Simulation summary

PET-OMAD-S (machine-learned potential) run on ordered MgAu2Al0.5Ga0.5 in P-3m1, trigonal, SL with (m, n) = (1, 1) finished: elastic Debye temperature = 243.8 K
MACE-MPA-0 (machine-learned potential) run on TiCu5 in Cmmm finished: elastic Debye temperature = 330.5 K
PBEsol run on OsRuN4 (osmium ruthenium nitride) in Pmn21, orthorhombic, SL with (m, n) = (2, 2) finished: elastic Debye temperature = 709.1 K
PET-OMat-S (machine-learned potential) run on Sc3PS2 in Immm, orthorhombic finished: elastic Debye temperature = 509.7 K
SevenNet-0 (machine-learned potential) run on HfTi2N in Cmc21 finished: elastic Debye temperature = 271.2 K
SevenNet-0 (machine-learned potential) run on ordered Sr0.5Ca0.5AuBi in P3m1, trigonal, SL with (m, n) = (1, 1) finished: elastic Debye temperature = 127.8 K
PET-OMat-S (machine-learned potential) run on Ta4ReWCr2 intermetallic in Pmm2, orthorhombic finished: elastic Debye temperature = 310.2 K
PET-OMat-S (machine-learned potential) run on SrMgPH in P-6m2 finished: elastic Debye temperature = 386.2 K
PET-MAD-S 1.6 (machine-learned potential) run on Mo6AlPt intermetallic in Pm-3, cubic, SL with (m, n) = (1, 1) finished: elastic Debye temperature = 464.3 K
PBEsol run on NaLiB2C2 in P-6m2, 2 + 2 superlattice finished: elastic Debye temperature = 1137 K
PBEsol run on Ti2Pt intermetallic in I4/mmm, tetragonal finished: elastic Debye temperature = 369.8 K
PET-OMat-S (machine-learned potential) run on FeAuGa2 intermetallic in Pmma, orthorhombic finished: elastic Debye temperature = 241.6 K
SevenNet-l3i5 (machine-learned potential) run on ordered CeSeBr0.5Cl0.5 in P-4m2, tetragonal, SL with (m, n) = (1, 1) finished: elastic Debye temperature = 231.8 K
SevenNet-0 (machine-learned potential) run on Ta6WIr5 intermetallic in Cmmm, orthorhombic finished: elastic Debye temperature = 188.6 K
PET-OMat-S (machine-learned potential) run on Hf2Fe7 intermetallic in C2/m, monoclinic finished: elastic Debye temperature = 324.2 K
SevenNet-0 (machine-learned potential) run on Mg2TiGeO6 in C2/m, monoclinic, SL with (m, n) = (1, 1) finished: elastic Debye temperature = 538.3 K
PBEsol run on VSnO4 (vanadium tin oxide) in P-421m, tetragonal, SL with (m, n) = (2, 2) finished: elastic Debye temperature = 617.7 K
PBEsol run on InGaP2 in P3m1, 3 + 3 superlattice finished: elastic Debye temperature = 344.6 K
PBEsol run on marcasite-type RuN2 finished: elastic Debye temperature = 769.1 K
PET-OMat-S (machine-learned potential) run on TiNb4In intermetallic in Amm2, orthorhombic finished: elastic Debye temperature = 256.6 K
PBEsol run on VMoGe4 (vanadium molybdenum germanide) in Cmme, orthorhombic, SL with (m, n) = (2, 2) finished: elastic Debye temperature = 528.6 K
EAM (force field) run on Co2Ni intermetallic in Pnma, orthorhombic finished: elastic Debye temperature = 420.1 K
EAM (force field) run on Cu4NiAg in Amm2 finished: elastic Debye temperature = 236.2 K
SevenNet-0 (machine-learned potential) run on LaWFe in Imma finished: elastic Debye temperature = 150.1 K